DFT results

Crystal	Space group	Case	Functional	Remark	Result
Nb₂CN	P6̄m2	neutral vacant Nb site (VNb) (next to 6 N), 32-site supercell	DFT-HSE06	-	density of states within about 0.4 eV of the Fermi level 0.317 states/eV per atom
K₃NbSe₂Te₂	Fmm2	(110) surface, film thickness 16.2 Å	optPBE-vdW	doubtful: it includes the strain energy of another functional's geometry	surface energy 0.28 J/m2